Simulation summary

When tetragonal lanthanum yttrium tin oxide La2Y4Sn3O2 in #139 is calculated with r²SCAN+rVV10, the computed band gap is 0.00 eV. We ran GGA-PBEsol on tetragonal Sc-Zn-Sn compound Sc2Zn2Sn(1 0 0) in #127 (thickness t = 10.2 Å) and found that its computed band gap is 0.00 eV. When cubic Mg-Zr-Ni compound MgZrNi2 in #225 is calculated with HSE12s, the computed band gap is 0.00 eV. When cubic Hf-Ni-Pd-Sn compound Hf4Ni7PdSn4 in #215 is calculated with HSE, the computed band gap is 0.00 eV. When trigonal thorium lead bromide ThPbBr6 in #163 is calculated with revM06, the computed band gap is 5.70 eV. When orthorhombic ordered NbNiGe0.5Si0.5 in #26 is calculated with HSE12, the computed band gap is 0.00 eV. When tetragonal titanium tantalum niobium carbide TiTa2NbC4(1 0 0) in #119 (thickness t = 6.6 Å) is calculated with HSE12s, the computed band gap is 0.00 eV. When rhombohedral Y-Sc-Pd-Sn compound YScPd4Sn2 in #166 is calculated with r²SCAN, the computed band gap is 0.00 eV. We ran HSE on the (10-11) surface of BaSi2 in P6/mmm (17.3 Å film) and found that its computed band gap is 0.00 eV. As measured, bulk BaSi2 (phase not stated) has a band gap of 1.3 eV (approximate value). We ran HISS on tetragonal Fe-Co-Pt-Ni compound Fe2CoPtNi2(1 1 0) in #99 (thickness t = 5.5 Å) and found that its computed band gap is 0.00 eV. We ran HSE on trigonal barium tin telluride Ba2SnTe3(11-20) in #164 (thickness t = 7.1 Å) and found that its computed band gap is 1.02 eV. We ran CAM-B3LYP on triclinic SrB2PbS6 in #2 and found that its computed band gap is 3.79 eV. When orthorhombic magnesium titanium nitride MgTi4N5(0 1 0) in #71 (thickness t = 8.4 Å) is calculated with r²SCAN, the computed band gap is 0.00 eV. We ran HISS on trigonal Ho2CN2O2 in #164 and found that its computed band gap is 5.64 eV. When rhombohedral niobium vanadium carbide NbV2C2(11-20) in #166 (thickness t = 10.5 Å) is calculated with r²SCAN, the computed band gap is 0.00 eV. When monoclinic calcium manganese mercury oxide Ca4MnHgO6 in #12 is calculated with PBEsol+DMFT, the computed band gap is 1.67 eV.